[PBEsol] (101) surface of α-cristobalite SiO2 with 4.9 Q³ silanols/nm², band of the Hf-O stretch of OH bonded to Hf (mixed with the bend of OH bonded to Hf; the 3rd highest in wavenumber of 3 such; 2 modes per cell) at the reacting site before the step Hf-O-H* + GaMe3 → Hf-O-GaMe2* + CH4 (earlier: HfCl4 binds at O-H and loses Cl as HCl, then H2O replaces the grafted group's Cl with OH, releasing HCl (three times)), simulation cell of 1.6 nm² (remark: such values missed their lab check in r2SCAN+rVV10): harmonic wavenumber (intensity-weighted mean) = 532 cm-1